DFT (r2SCAN) predicts that the 14 Zn atoms in amorphous In-Ga-Zn-O (In:Ga:Zn = 3:1:1) (pristine, quenched model 5) (remark: not checked against measurements; a learned potential made the glass) has a standard deviation over atoms of the initial-state Zn 1s shift of 0.29 eV, a lowest initial-state Zn 1s binding-energy shift (relative to their mean) of -0.48 eV and a highest initial-state Zn 1s binding-energy shift (relative to their mean) of 0.64 eV.